Computed values

1. Pd4Si (space group Cmmm): r²SCAN electron-phonon coupling parameter 0.178, average distance an electron travels between collisions at room temperature 17.74 nm
2. Ti2Zn2Sn (space group Cmmm), on the lattice of Sc2Zn2Sn: r²SCAN electron-phonon coupling parameter 0.605, average distance an electron travels between collisions at room temperature 1.951 nm
3. IrRuSi2 (space group Pmn2_1): r²SCAN electron-phonon coupling parameter 0.335, average distance an electron travels between collisions at room temperature 6.537 nm
4. VMoSi2 (space group Pmm2), on the lattice of TiMoSi2: r²SCAN electron-phonon coupling parameter 0.619, average distance an electron travels between collisions at room temperature 3.660 nm
5. Mo4Pt3Ag (space group Cmm2): r²SCAN electron-phonon coupling parameter 0.395, average distance an electron travels between collisions at room temperature 5.141 nm
6. NbZn (space group P2_1/m), on the lattice of MoZn: PBEsol electron-phonon coupling parameter 0.440, average distance an electron travels between collisions at room temperature 5.553 nm
7. ScNbW4 (space group F-43m): r²SCAN electron-phonon coupling parameter 0.205, average distance an electron travels between collisions at room temperature 17.46 nm
8. body-centered tetragonal In, +3% biaxial strain in the (100) plane: PBEsol electron-phonon coupling parameter 1.176, average distance an electron travels between collisions at room temperature 7.237 nm [measured: unstrained In (I4/mmm): electron–phonon coupling constant 0.805 (tunnelling)]
9. Zr2MoSi6 (space group C222): r²SCAN electron-phonon coupling parameter 0.285, average distance an electron travels between collisions at room temperature 11.99 nm
10. Ca4Cu (space group Pm-3m): r²SCAN electron-phonon coupling parameter 0.165, average distance an electron travels between collisions at room temperature 14.97 nm
11. W3TiN4 (space group Pm): r²SCAN (remark: doubtful) electron-phonon coupling parameter 0.252, average distance an electron travels between collisions at room temperature 5.487 nm
12. β-LiAl, +0.75% biaxial strain in the (110) plane: PBEsol electron-phonon coupling parameter 0.286, average distance an electron travels between collisions at room temperature 11.46 nm
13. TiSi4TaC6 (space group P3m1), +1.2% biaxial strain in the (10-10) plane: PBEsol (remark: doubtful) electron-phonon coupling parameter 0.541, average distance an electron travels between collisions at room temperature 2.883 nm
14. PtB (space group Pnma): PBEsol electron-phonon coupling parameter 0.367, average distance an electron travels between collisions at room temperature 8.723 nm
15. TaNbGe (space group Fmmm): r²SCAN electron-phonon coupling parameter 0.697, average distance an electron travels between collisions at room temperature 2.842 nm
16. Ti2MoAl5 (space group Pmm2): r²SCAN electron-phonon coupling parameter 0.563, average distance an electron travels between collisions at room temperature 4.394 nm
17. LuHfZr2 (space group Cmmm), on the lattice of ScHfZr2: PBEsol electron-phonon coupling parameter 1.192, average distance an electron travels between collisions at room temperature 2.068 nm
18. PtAl7 (space group Fmmm): PBEsol electron-phonon coupling parameter 0.588, average distance an electron travels between collisions at room temperature 8.253 nm
19. La2AgSi3 (space group P-6m2): PBEsol (remark: doubtful) electron-phonon coupling parameter 0.753
20. ScRhCuAl (space group F-43m): r²SCAN electron-phonon coupling parameter 0.440, average distance an electron travels between collisions at room temperature 5.559 nm
21. Hf2Ti2CN (space group Pm): r²SCAN electron-phonon coupling parameter 0.379, average distance an electron travels between collisions at room temperature 5.147 nm
22. Ti2InC (space group P63/mmc), +2.4% biaxial strain in the (10-10) plane: r²SCAN electron-phonon coupling parameter 0.142, average distance an electron travels between collisions at room temperature 16.42 nm
23. HfTaNbMo3 (space group Cmm2), on the lattice of TiTaNbMo3: r²SCAN electron-phonon coupling parameter 0.696, average distance an electron travels between collisions at room temperature 6.280 nm
24. ZrRuCuZn (space group Pmmm): r²SCAN electron-phonon coupling parameter 0.608, average distance an electron travels between collisions at room temperature 3.805 nm
25. YScNi2Al4 (space group Amm2): r²SCAN electron-phonon coupling parameter 0.304, average distance an electron travels between collisions at room temperature 8.899 nm
26. BaPd3Au2 (space group P6/mmm): r²SCAN (remark: doubtful) electron-phonon coupling parameter 0.217
27. B2 WMo (space group Pm-3m): PBEsol electron-phonon coupling parameter 0.347, average distance an electron travels between collisions at room temperature 14.05 nm
28. IrAl3 (space group Pm-3n): PBEsol electron-phonon coupling parameter 0.180, average distance an electron travels between collisions at room temperature 22.93 nm
29. Zr3As (space group Pm-3n): r²SCAN (remark: doubtful) electron-phonon coupling parameter 1.872, average distance an electron travels between collisions at room temperature 0.881 nm
30. Zr2Si3 (space group Fdd2): r²SCAN electron-phonon coupling parameter 0.903, average distance an electron travels between collisions at room temperature 2.589 nm
31. TaZr3C2N2 (space group Cmmm): r²SCAN electron-phonon coupling parameter 0.687, average distance an electron travels between collisions at room temperature 5.218 nm
32. rutile-type RuO2, +1.8% shear strain between [110] and [001]: r²SCAN electron-phonon coupling parameter 0.630, average distance an electron travels between collisions at room temperature 5.419 nm